Calculations on Au1 Ir1 Ni1 Ta1 (I4̄m2) with hybrid DFT (HSE06) yield a heat of formation of -0.3 eV/atom.
Calculations on ordered In₀.₅Ga₀.₅P₀.₅Sb₀.₅ (Cc) with PET-OMat-S (machine-learned potential) yield a heat of formation of -0.2 eV/atom.
With optB88-vdW, we obtain for ordered KNa₀.₅Li₀.₅Te₀.₅Se₀.₅ (I2₁2₁2₁) a heat of formation of -1.2 eV/atom.
Calculations on Pd1 Sn1 (P6₃/mmc) with DFT (LDA) (remark: without LO-TO splitting) yield a highest Γ-point phonon frequency of 229 cm^-1.